DFT results

When the removal of one surface atom as Ru(g) on initially bare RuAl(110), after adsorbing 1.0 N per nm² (1.00 nm² cell) is calculated with RPBE//r2SCAN+rVV10 (remark: not checked against measurements; an upper bound; r2SCAN+rVV10's magnetism here may be an artefact), the energy of removal at the most favourable site found, using surface ligands where any are needed is 7.41 eV.
We ran HSE06//r2SCAN+rVV10 on the removal of one surface atom as AlCl3(g) on rearranged OH-terminated amorphous Al2O3 with 5.4 OH/nm² replaced by Cl (A = 1.11 nm² per surface cell) (remark: not checked against measurements; a rebuilt layer, which a real surface needn't reach; an upper bound; one patch of a glass that a learned potential made) and found that its energy of removal at the most favourable site found, using surface ligands where any are needed is 4.43 eV.
We ran HSE06//r2SCAN+rVV10 on the removal of one surface atom as H2O(g) on surface obtained by adsorbing 5.1 HBr per nm² on the bare (111) face of bixbyite-structured In2O3 (A = 1.78 nm² per surface cell) (remark: not checked against measurements; a rebuilt layer, which a real surface needn't reach; an upper bound) and found that its energy of removal at the most favourable site found, using surface ligands where any are needed is 0.73 eV.
We ran RPBE//r2SCAN+rVV10 on the removal of one surface atom as GeO(g) on O adsorbed on clean Ge(100)-p(2×2) with tilted dimers, 9.4 atoms/nm² (A = 1.28 nm² per surface cell) (remark: not checked against measurements; a rebuilt layer, which a real surface needn't reach; an upper bound) and found that its energy of removal at the most favourable site found, using surface ligands where any are needed is 2.39 eV.
When the removal of one surface atom as TiF4(g) on TiN(111), with a full layer of O in the places of the next N, after adsorbing 6.5 F per nm² (A = 0.93 nm² per surface cell) is calculated with RPBE//r2SCAN+rVV10 (remark: not checked against measurements; a rebuilt layer, which a real surface needn't reach; an upper bound), the energy of removal at the most favourable site found, using surface ligands where any are needed is -0.35 eV.
When the removal of one surface atom as H2O(g) on hydroxylated rutile SnO2(110), with 4.7 terminal OH and 4.7 bridging OH per nm², after adsorbing 6.2 HCl per nm² (A = 1.29 nm² per surface cell) is calculated with HSE06//r2SCAN+rVV10 (remark: not checked against measurements; an upper bound; sensitive to the slab's thickness), the energy of removal at the most favourable site found, using surface ligands where any are needed is 0.93 eV.
We ran r2SCAN+rVV10 on the removal of one surface atom as AlCl(g) on initially bare Al(111), after adsorbing 7.3 Cl per nm² (0.83 nm² cell) (remark: not checked against measurements; a rebuilt layer, which a real surface needn't reach; an upper bound) and found that its energy of removal at the most favourable site found, using surface ligands where any are needed is 2.56 eV.
When the removal of one surface atom as InCl(g) on initially clean InP(110) after adsorption of 1.4 Cl atoms per nm² (A = 1.47 nm² per surface cell) is calculated with HSE06//r2SCAN+rVV10 (remark: not checked against measurements; an upper bound), the energy of removal at the most favourable site found, using surface ligands where any are needed is 2.42 eV.